{"formula": "amorphous LaAlO3", "case": "reaction Al-O + H2 → Al-H + H-O of one molecule with one Al-O bond, mean over 3 typical bonds", "xc": "r²SCAN on r²SCAN+rVV10 geometries", "remark": "barely checked against measurements; a learned potential made the glass; probably about 0.2 eV too low, to judge by coupled cluster on molecules; the search is unsure in glasses with a metal; many such bonds gave no path; at some sites the attacked bond doesn't fully break", "transition-state energy (relative to the free gas and the empty glass) [eV]": 2.37}
{"formula": "clean (100) facet of MgO", "case": "ordered monolayer of the amine C10H6F17N (R-NH2 → RNH2*, R = 1H,1H,2H,2H-perfluorodecyl), 2.84 molecules per nm², 1 per cell", "xc": "rev-vdW-DF2", "remark": "not checked against measurements", "reaction energy per molecule (from the uncoated surface and the gas, negative if favourable) [eV]": -1.41, "reaction energy per area (from the uncoated surface and the gas, negative if favourable) [eV/nm²]": -4.0}
{"formula": "polar orthorhombic (Pca21) HfO2 with Sr on 6.25% of the cation sites and compensating vacancies on 3.12% of the O sites", "case": "(111) film at +2% biaxial strain, one quasi-random Hf30Sr2O62 cell, uniform polarization reversal with the polar and spacer layers swapping roles", "xc": "HSE06 on r²SCAN+rVV10 geometries", "remark": "not checked against measurements; the polar phase is strongly distorted", "switching barrier [meV per formula unit]": 45.5}
{"formula": "reaction Mo(PF3)6(g) + 2/3 O3(g) → Mo(s) + 2 POF3(g) + 4 PF3(g)", "xc": "r²SCAN+rVV10//rev-vdW-DF2", "remark": "this method missed its lab check, putting depositions too far uphill", "electronic reaction energy [eV]": -3.09, "reaction free energy with each gas at 1 bar (200 °C) [eV]": -6.75, "reaction free energy with each gas at 1 bar (300 °C) [eV]": -7.45, "reaction free energy with each gas at 1 bar (400 °C) [eV]": -8.13}
{"formula": "fluorine outdiffusion at the copper (100) surface", "case": "the most weakly bound atom of an adsorbed layer of 10.2 F atoms/nm² (6 per cell), with the others left on the surface, from its most stable site 2.15 to 4.3 Å deep to that on the surface", "xc": "rev-vdW-DF2", "remark": "not checked against measurements; a host atom moved far off its site; metastable, as a structure with a displaced host atom lies lower; a lower route may have been missed; the saddle leads to a state with another adatom moved; not the effective barrier, as the route passes a lower minimum that would trap the atom", "energy of the saddle point relative to the starting site (without zero-point energy) [eV]": 0.04}
{"formula": "hydroxylated monoclinic-phase ZrO2 (-111), bridging OH density 4.5 per nm²", "case": "ordered monolayer of the silanetriol C4H12O3Si (O-H* + R-Si(OH)3 → O-Si(OH)2R* + H2O, R = butyl)", "xc": "optB88-vdW on rev-vdW-DF2 geometries", "remark": "not checked against measurements; the silanes aren't cross-linked; a small difference, which magnifies errors; at one density or more, includes a rearrangement of the surface; at one density or more, protons moved, so the layer isn't quite the equation's product", "reaction energy per added molecule (on going from 2.25 to 4.51 per nm², negative if favourable) [eV]": -1.1}
{"formula": "aqueous [Cr(NO3)2(H2O)4]⁺", "case": "octahedral, quartet, ligand bound by 2 O; ligand, in any protonation state: nitrate", "xc": "ωB97M-V/SMD//B3LYP-D4 with no outer waters", "lowest Wiberg bond order from Cr to the ligand's O": 0.41, "highest Wiberg bond order from Cr to the ligand's O": 0.42, "lowest Wiberg bond order from Cr to water": 0.33, "highest Wiberg bond order from Cr to water": 0.37}
{"formula": "chlorinated monoclinic HfO2(-111) with 2.3 terminal and 6.9 bridging Cl per nm²", "case": "recoil ejection of HfCl from the surface, kick along the outward normal to the group HfCl as a whole, which has 5 Hf-O and 1 Hf-Cl bonds to the surface and whose Hf lies 2.30 Å below the highest atom, 1.31 nm² cell at 0 K", "xc": "r²SCAN molecular dynamics", "remark": "not checked against measurements", "outward kinetic energy left to the HfClO2 once it has escaped (estimated after a recoil of 22.82 eV) [eV]": 0.32, "outward kinetic energy left to the HfClO2 once it has escaped (estimated after a recoil of 24.43 eV) [eV]": 2.12, "outward kinetic energy left to the HfClO2 once it has escaped (estimated after a recoil of 27.5 eV) [eV]": 4.78}
{"formula": "reaction Rh(hfac)(CO)2* → Rh(CO)2* + hfac* on Rh(111) precovered with 23.5 B per nm²", "case": "1.57 nm² cell, hfac: hexafluoroacetylacetonate", "xc": "optB88-vdW//rev-vdW-DF2", "remark": "the same calculation in rev-vdW-DF2 missed its lab check on clean surfaces' barriers; the surface itself rearranges; the layer has a lower arrangement that the search missed; the saddle has no imaginary mode on a rigid slab; the search may have missed a lower arrangement of the layer; DFT didn't follow the whole path; an earlier saddle may be higher", "activation barrier from the adsorbed reactant [eV]": 0.44}
{"formula": "Si₂Ge≡Si• defect at the SiO2/Si0.5Ge0.5(001) interface, Si0.5Ge0.5 pseudomorphic to Si", "case": "0.8 Å into the Si0.5Ge0.5 from interface 2, total charge 0, reaction: Si-H + H′2 → Si-H′ + HH′", "xc": "HSE06 + transition-state theory with a kT/h prefactor", "remark": "one path at one site in one model; this method missed its lab check", "log10 of the zero-point-corrected forward rate per second (at 125 °C)": -16.7, "log10 of the zero-point-corrected forward rate per second (at 400 °C)": -4.4, "log10 of the zero-point-corrected reverse rate per second (at 125 °C)": -11.7, "log10 of the zero-point-corrected reverse rate per second (at 400 °C)": -1.4}
{"formula": "a-GeO2", "case": "reaction Ge-O + NH3 → Ge-NH2 + H-O of one molecule with one Ge-O bond, at one 1.77 Å bond picked for a low transition state, with the attacked Ge bonded to 4 O, and the leaving O to 2 Ge at an angle of 114° to the bond, with the molecule beside it, before it reacts", "xc": "r²SCAN+rVV10", "remark": "a learned potential made the glass", "Bader charge of the attacked Ge [e]": 2.50, "Bader charge of the leaving O [e]": -1.21, "Bader charge of the molecule's N [e]": -1.33, "Bader charge of the transferred H [e]": 0.48}
{"formula": "wurtzite GaN", "sg": "P63mc", "case": "Fe on Ga's site next to Sc on Ga's site, charge +1, spin 2, about C1 symmetry, nucleus: Ga with 4 N at 1.93 to 1.99 Å, 3.19 Å from the atom with the most spin", "xc": "r²SCAN on HSE06 geometries", "remark": "the isotropic part lacks core polarization; in a test radical the isotropic part was over 25% off the all-electron value", "isotropic ⁶⁹Ga hyperfine coupling a [MHz]": 16.7, "axial ⁶⁹Ga hyperfine coupling b (A∥ = a + 2b) [MHz]": 1.63}
{"formula": "amorphous Ga-Zn oxide (Ga:Zn = 1:2)", "case": "Zn atom (bonded to 4 O at 1.92 to 2.02 Å), defect-free, quenched sample 6", "xc": "HSE06 on r²SCAN geometries", "remark": "such values missed their lab check; a learned potential made the glass", "quadrupole coupling C_Q of ⁶⁷Zn [MHz]": 18.1}
{"formula": "ordered Hf0.5Zr0.5O2", "sg": "Pc, No. 7", "case": "C on the O site, on the O site with 1 Hf + 2 Zr neighbours at a mean 2.11 Å, net spin 0 μB at charge 0 and 1 μB at charge -1, in a metastable form at charge -1", "xc": "DD-r²SCAN", "remark": "one charge is never the lowest (negative U)", "transition level above valence band (0/-1) [eV]": 3.34, "transition level below conduction band (0/-1) [eV]": 2.99}
{"formula": "zincblende GaP", "case": "Pt on the Ga site, charge +1, spin 1, about Cs symmetry, nucleus: P with 1 Pt at 2.34 Å and 3 Ga at 2.38 to 2.39 Å, 2.34 Å from the atom with the most spin", "xc": "PBEsol on HSE06 geometries", "remark": "the ground state is unsure; the isotropic part lacks core polarization; in a test radical the isotropic part was over 25% off the all-electron value", "isotropic ³¹P hyperfine coupling a [MHz]": 96.7, "axial ³¹P hyperfine coupling b (A∥ = a + 2b) [MHz]": 33.1}
{"formula": "a-InGaZnO (In:Ga:Zn = 2:3:1)", "case": "O atom (of a hydroxyl; neighbours Ga at 2.01 Å (which has 5 O), In at 2.18 Å (6 O), In at 2.38 Å (6 O); H at 0.972 Å; 0.97 Å from the defect) at interstitial H (charge +1; as a hydroxyl; nearest metals Ga at 2.5 Å, In at 2.6 Å, In at 2.8 Å, In at 2.8 Å and In at 3.1 Å), 1 eV broadening, energy scale calibrated to ZnO's measured peak", "xc": "r²SCAN with half a core hole", "remark": "not checked against measurements; a learned potential made the glass", "peak cross-section of the O K-edge absorption (1st of 2 peaks) [Mb]": 1.35, "peak cross-section of the O K-edge absorption (2nd of 2 peaks) [Mb]": 1.17}